Computed values

- Ca3CTe (Pm-3m), -2.25% uniaxial strain along [001], other dimensions held: PET-MAD-S 1.6 (machine-learned potential) energy relative to the unstrained cell 4.661 meV/atom, uniaxial stress, positive in tension -2.773 GPa
- rhombohedral Ni4Zn (R-3m), uniaxial strain ∥ [0001]: -0.8%: DFT (PBE) (remark: doubtful) magnetic moment 0.34 μB per atom
- monoclinic SnCSi2O8 (C2), biaxial ε_∥ = -1.5%, (001) plane: DFT (PBE) lattice constant a 6.471 Å, lattice constant b 6.430 Å, lattice constant c 7.189 Å, density 3.496 g/cm³, mean distance to the nearest neighbour 1.566 Å, shortest distance from Si to its first shell of neighbours 1.634 Å
- cubic MnAuNiIn (F-43m): PET-OMat-S (machine-learned potential) elastic constant C11 109.1 GPa, elastic constant C12 116.0 GPa, elastic constant C44 43.60 GPa
- cubic CuAl5S8 (F-43m): DFT (PBE) (remark: without LO-TO splitting) highest zone-center phonon 445 cm⁻¹
- NaLiNbO2 (Cm), on the lattice of NaLiVO2: DFT (PBE) mean distance to the nearest neighbour 2.113 Å, mean distance from the Nb site to its 6 nearest neighbours 2.210 Å
- Ag4FCl3 (P4/mmm): DFT (PBEsol) formation energy -0.53 eV per atom
- ferroelectric CsH2PO4, biaxial ε_∥ = -0.8%, (001) plane: DFT (PBEsol) lowest optical phonon at the zone centre (negative if imaginary) 23.52 cm⁻¹, mean electronic relative permittivity 2.461, long-wavelength refractive index (mean over directions) 1.569; vs expt.: unstrained CsH2PO4 (P21/m): refractive index = 1.508 (at 589 nm, least principal value, optical microscopy)